In$_2$AsSb(11$\bar{2}$0) slab in P3m1, trigonal, 9.1 Å film; LDA; ionization potential 5.12 eV
tin germanide (SnGe) in P3m1, trigonal, (11$\bar{2}$0) surface plane, 6.5 Å film, hydrogen-capped; PBEsol; conduction band minimum below the vacuum level 3.82 eV
Bi$_3$SbS$_3$Te$_3$ in Cm, monoclinic; PBEsol; electron effective mass m* 0.18 m0
tetragonal indium(II) telluride(101) slab, 5.5 Å film; LDA (remark: doubtful: it includes the strain energy of another functional's geometry); surface energy 0.24 J/m^2
mercury(II) sulfide in P6$_3$mc, hexagonal; PBEsol; unit-cell edge length a 4.165 angstrom; c-axis length 20.39 angstrom; theoretical density 7.565 g cm⁻³; mean NN distance 2.549 angstrom; minimum nearest-neighbour distance 2.549 angstrom; vs measured: HgS (phase not stated): density = 7.73 g/cm³
MgZn2SiO5 in P4/nmm; PBE (remark: doubtful: the cell and its end members may not have kept one structure); Zn$_3$SiO$_5$–Mg$_3$SiO$_5$ mixing energy (P4/nmm endmembers as reference) 5.560 meV/atom
γ-dinickel orthosilicate, Ge-on-Si substitution, 1 in 4; LDA; total spin magnetic moment of the cell 16 μB; largest atomic spin magnetic moment 1.529 μB
indium gallium oxide (InGa$_3$O$_6$) in Cm, monoclinic, Pb-on-Ga substitution (site 2 of 3), 16.7% Pb; r2SCAN (remark: doubtful: the moment doesn't fit the electron count, so bands are partly filled on this k-mesh); total spin magnetic moment of the cell 0.892 μB; largest atomic spin magnetic moment 0.202 μB